Simulation summary

Formula & System & Functional & Remark & Result \\
\hline
pristine TiN(100) & C atom (in C2H5Zn; bonded to 3 H and C) of the adsorbed product of the step ZnEt2 → ZnEt* + Et*, θ = 0.86 nm⁻² & r2SCAN+rVV10 & the product may have lower forms & shortest C–H bond 1.09 Å; d$_{max}$(C–H) 1.11 Å; bond length d(C-C) 1.53 Å; height relative to the topmost heavy atom of the surface before adsorption 3.0 Å \\
SiO$_2$(101) (α-cristobalite, single SiOH: 4.9 nm⁻²) & C atom (bonded to 3 H and C; one of 9 alike) of intact adsorbed Al(tBu)3, θ = 0.61 nm⁻² & r2SCAN+rVV10 & - & shortest C–H bond 1.09 Å; d$_{max}$(C–H) 1.11 Å; bond length d(C-C) 1.53 Å; height relative to the topmost heavy atom of the surface before adsorption 1.2 Å \\
pristine NiSi(010) in the Pnma setting with b as the smallest lattice parameter & C atom (bonded to 3 H and Al, and to Ni of the surface) of intact adsorbed AlMe2(OiPr), θ = 0.44 nm⁻² & r2SCAN+rVV10 & the thin slab distorts; the surface is metastable, as it has a lower form; at best metastable, as a reacted form is lower & shortest C–H bond 1.09 Å; d$_{max}$(C–H) 1.10 Å; bond length d(C-Al) 2.02 Å; C(adsorbate)-Ni(surface) bond distance 2.30 Å; height relative to the topmost heavy atom of the surface before adsorption 2.6 Å \\
hydroxylated bixbyite In2O3(111), with 3.4 bridging OH per nm² & C atom (in C4H13N2Si; bonded to 3 H and N; one of 4 alike) of the adsorbed product of the step O-H* + SiH(NMe2)3 → O-SiH(NMe2)2* + HNMe2, coverage 0.56 per nm² & r2SCAN+rVV10 & the product may have lower forms & shortest C–H bond 1.09 Å; d$_{max}$(C–H) 1.10 Å; bond length d(C-N) 1.48 Å; height relative to the topmost heavy atom of the surface before adsorption 1.5 Å \\